First-principles data

Ge2TeSe (Pm), F on Se's site, in the growth that favours it most; r²SCAN+rVV10 with HSE06 band edges; charge-state +1 formation energy (E_F at the VB maximum): 1.52 eV; charge-state 0 formation energy (E_F at the VB maximum): 1.28 eV; charge-state -1 formation energy (E_F at the VB maximum): 1.28 eV
MnCoSb(111) surface (Fm-3m, cubic), 4 Mn termination above Co and, on the other side, Co termination above 4 Sb; r²SCAN; average surface energy: 1.27 J m-2; tensile surface stress averaged over both faces and all in-plane directions: 0.6 N/m